Simulation summary

Compound & Space group & Case & Functional & Remark & Result \\
\hline
RbAu$_3$S$_2$ & P$\bar{3}$m1, #164 & - & PBEsol+D3(BJ) & doubtful: it relaxed to a cell whose proportions differ from the given one's by over 8% & ΔE$_f$ -0.4 eV atom⁻¹ \\
Na$_2$Ag$_3$Br$_5$ & C2/m, #12 & - & MACE-MPA-0 (machine-learned potential) & - & Voigt–Reuss–Hill shear modulus 9.46 GPa; Young's modulus (Voigt–Reuss–Hill average) 25.58 GPa; Poisson's ratio (Hill) 0.352; polycrystalline longitudinal sound velocity 2.910 km/s; S-wave velocity of the polycrystalline material 1.389 km/s; Debye temperature from elastic constants 156.9 K \\
In$_4$Al$_3$Sb$_3$As$_4$ & R3m, #160 & - & DFT (PBEsol) & - & frequency of the lowest Γ-point optical mode (negative values denote imaginary frequencies) 23.79 cm-1 \\
HfVPtS$_6$ & P3m1, #156 & in the HfNbPtS$_6$ lattice & r²SCAN+rVV10 & - & nearest-neighbor distance averaged over all atoms 2.442 Å; mean V-site bond distance (CN = 6) 2.423 Å \\
vanadium digermanide & P6$_2$22, #180 & in the TiGe$_2$ lattice & hybrid DFT (HSE06) & doubtful & net magnetization 0.3 μB/atom \\
Zn$_2$Ga$_2$O$_5$ & R3m, #160 & (10$\bar{1}$0) biaxial strain, ε = +3% & r²SCAN+D4 & - & theoretical bandgap 1.5 eV \\
Rh$_2$CuAl$_3$ & P4/mmm, #123 & - & DFT (PBEsol) & - & average DOS within approximately ±0.4 eV of the Fermi level 0.260 states/eV per atom \\
HfPtZn & Cmcm, #63 & - & HSE03 & - & average DOS within approximately ±0.2 eV of the Fermi level 0.276 states/eV per atom \\
RbCuO$_2$ & Cmcm, #63 & - & WC & - & theoretical bandgap 0.9 eV \\
TiAgB & Cmcm, #63 & (100) biaxial strain, ε$_∥$ = +2.4%, ε$_⊥$ = 0 & DFT (PBEsol) & without LO-TO splitting & highest Γ-point phonon frequency 775 cm-1 \\
SrGaN & P4/nmm, #129 & [100] axis strained uniaxially by -2% & MACE-MPA-0 (machine-learned potential) & without LO-TO splitting & highest Γ-point phonon frequency 612 cm-1 \\
Cu5Sn & C2/m & - & DFT (r2SCAN) & - & average DOS within approximately ±0.2 eV of the Fermi level 0.257 states/eV per atom \\